First-principles data

With r2SCAN meta-GGA, we obtain for Cr2Zr2SiO12 in Pbcn a density of 3.01 g/cm³, an energy above competing phases of 31 meV/atom and a cohesive energy of 6.00 eV/atom.
Calculations on orthorhombic dilithium oxide in #62 with r2SCAN meta-GGA yield a shear modulus of 50 GPa and a Young's modulus of 125 GPa. In the lab, Li2O (Fm-3m) shows a Young's modulus of 140 GPa (ceramic).
With HSE06 hybrid DFT, we obtain for ZnGaON in Pmn21 a calculated least direct gap of 2.72 eV and a calculated band gap with spin-orbit coupling of 2.72 eV.
With r2SCAN, from the Fermi surface, we obtain for tetragonal Ir2MnW in #123 a mean plasma frequency of 5.39 eV.